DFT results

[a search for hops corrected in HSE06 (with a learned potential, which alone relaxed some or all structures)] tetragonal gadolinium arsenate (GdAsO4) [No. 88], ion: H, by: interstitial, directions: 3: HSE06 hydrogen interstitial migration energy for three-dimensional diffusion = 0.46 eV
[HSE06 (on a learned potential's structures, which DFT didn't relax again where its forces were small, with any size correction from that potential's own relaxations, and in HSE06's lattice)] spinel zinc ferrite [No. 227], ion: H, by: interstitial, directions: 3: HSE06 hydrogen interstitial migration energy for three-dimensional diffusion = 0.41 eV
[HSE06 (on a learned potential's structures, which DFT didn't relax again where its forces were small, with any size correction from that potential's own relaxations, and in HSE06's lattice)] Sr2AlNbO6 [Fm-3m], ion: H, by: interstitial, directions: 3: HSE06 hydrogen interstitial migration energy for three-dimensional diffusion = 0.61 eV
[a search for hops corrected in HSE06 (with a learned potential, which alone relaxed some or all structures)] double perovskite barium indium tantalate, ion: H, by: interstitial, directions: 3: HSE06 hydrogen interstitial migration energy for three-dimensional diffusion = 0.44 eV
[a search for hops corrected in HSE06 (with a learned potential, which alone relaxed some or all structures)] cubic dipotassium molybdate (K2MoO4) [No. 227], ion: H, by: interstitial, directions: 3: HSE06 hydrogen interstitial migration energy for three-dimensional diffusion = 0.22 eV
[a search for hops corrected in HSE06 (with a learned potential, which alone relaxed some or all structures)] cubic As1 O6 Sc1 Sr2 [No. 225], ion: H, by: interstitial, directions: 3: HSE06 hydrogen interstitial migration energy for three-dimensional diffusion = 0.48 eV
[HSE06 (on a learned potential's structures, which DFT didn't relax again where its forces were small, with any size correction from that potential's own relaxations, and in HSE06's lattice)] Nd2O3 [R-3c], ion: H, by: interstitial, directions: 3: HSE06 hydrogen interstitial migration energy for three-dimensional diffusion = 0.53 eV
[HSE06 (on a learned potential's structures, which DFT didn't relax again where its forces were small, with any size correction from that potential's own relaxations, and in HSE06's lattice)] scheelite-type scandium vanadate, ion: H, by: interstitial, directions: 3: HSE06 hydrogen interstitial migration energy for three-dimensional diffusion = 0.64 eV
[HSE06 (on a learned potential's structures, which DFT didn't relax again where its forces were small, with any size correction from that potential's own relaxations, and in HSE06's lattice)] cubic barium holmium tantalate (Ba2HoTaO6) [No. 225], ion: H, by: interstitial, directions: 3: HSE06 hydrogen interstitial migration energy for three-dimensional diffusion = 0.51 eV
[a search for hops corrected in HSE06 (with a learned potential, which alone relaxed some or all structures)] tetragonal Li4 O5 U1 [No. 87], ion: H, by: interstitial, directions: 3: HSE06 hydrogen interstitial migration energy for three-dimensional diffusion = 0.44 eV
[HSE06 (on a learned potential's structures, which DFT didn't relax again where its forces were small, with any size correction from that potential's own relaxations, and in HSE06's lattice)] double perovskite Ba2ScNbO6, ion: H, by: interstitial, directions: 3: HSE06 hydrogen interstitial migration energy for three-dimensional diffusion = 0.46 eV
[a search for hops corrected in HSE06 (with a learned potential, which alone relaxed some or all structures)] triclinic O6 Ta1 V2 [No. 1]: HSE06 hydrogen interstitial migration energy for three-dimensional diffusion = 1.26 eV